First-principles data

r2SCAN+rVV10 gives the reaction C2H2(g) → C2H2* (addition to dangling bonds; one C atom bonds to each site) at the two atoms of one dimer (bare Si and bare Si) on otherwise Cl-covered Si(001)-2×1 (2.36 nm² cell) a length of the new C-Si bond in the product (shorter of two) of 1.89 Å and a length of the new C-Si bond in the product (longer of two) of 1.89 Å.